[DFT-r2SCAN] BeCdSi2As4 (space group I-4, No. 82): calculated direct gap Eg^dir = 1.54 eV
[DFT-HSE06] Ti3SnO8 (space group Cmmm): calculated direct gap Eg^dir = 3.36 eV, calculated E_gap with SO coupling = 3.36 eV
[DFT-HSE06] In4Sb3P (space group I-42m, No. 121): calculated direct gap Eg^dir = 0.50 eV
[r²SCANh] Sr2CaTeO6 (space group P21/c, No. 14): calculated direct gap Eg^dir = 5.42 eV, mass per unit volume = 5.27 g/cc, formation energy ΔEcp relative to the most competing phases = -40 meV atom⁻¹
[DFT-HSE06] CaAg2Te2 (space group P-3m1): calculated direct gap Eg^dir = 1.79 eV
[r²SCAN+U] orthoferrite SmFeO3 (space group Pnma) (remark: 4f levels left out): calculated direct gap Eg^dir = 2.67 eV [measured: optical gap 2.06 eV]
[DFT-HSE06] Ba3CoO5 (space group P4/ncc): calculated direct gap Eg^dir = 2.16 eV, calculated E_gap with SO coupling = 2.15 eV
[HSEsol] Ca3WO6 (space group P21/c): calculated direct gap Eg^dir = 4.96 eV, mass per unit volume = 5.30 g/cc, formation energy ΔEcp relative to the most competing phases = 14 meV atom⁻¹
[DFT-HSE06] Ag2HgGeSeS3 (space group Pmn21, No. 31): calculated direct gap Eg^dir = 1.10 eV
[DFT-HSE06] Cu2AlBSe4 (space group I-4, No. 82): calculated direct gap Eg^dir = 2.65 eV
[DFT-HSE06] Cs3ErF6 (space group C2/m, No. 12) (remark: 4f levels left out): calculated direct gap Eg^dir = 8.34 eV, calculated E_gap with SO coupling = 8.24 eV
[DFT-HSE06] Sr2Sn (space group Pnma, No. 62): calculated direct gap Eg^dir = 0.59 eV, calculated E_gap with SO coupling = 0.56 eV